Calculated properties

## CHf [Fm-3m], vacancy-assisted Mn migration, substitutional on the Hf site, paired with V_Hf
r2SCAN results
remark: not checked against measurements
vacancy–solute binding energy, positive for attraction: 0.98 eV

## Se vacancy–Cl complex near the amorphous HfO2/monolayer WSe2 interface, 1.6 Å from interface 1 in monolayer WSe2
r²SCAN+rVV10 results
remark: one site in one model; one charge is only metastable; its depth differs with its charge; the same calculation in HSE06 missed its lab check
thermodynamic charge transition level ε(-2/-3) relative to the valence band maximum of monolayer WSe2: 1.54 eV

## α-quartz O2Si, S_{O}–Na_{i} center, charge 0, spin 1/2, about C1 symmetry, nucleus: O with 2 Si at 1.59 to 1.73 Å and 1 Na at 2.48 Å, 1.73 Å from the atom with the most spin
DD-PBE0 on HSE06 geometries results
¹⁷O Fermi contact term: -118 MHz
¹⁷O dipolar hyperfine coupling T (A∥ = a_iso + 2T): -18.0 MHz
¹⁷O quadrupolar coupling constant CQ: -4.73 MHz
∫(ρ↑ − ρ↓) dV over the atom's Voronoi cell: 0.123 electrons

## an interstitial N2 molecule in amorphous Ga-Zn oxide (Ga:Zn = 1:5)
HSE06 results
remark: a learned potential made the glass; not checked against measurements; a lower hop is often missed; one hop doesn't show how mobile it is
standard deviation σ over sites neighbouring voids of the smallest energy barrier for N2 to reach another site in one jump in the 0 charge state: 0.54 eV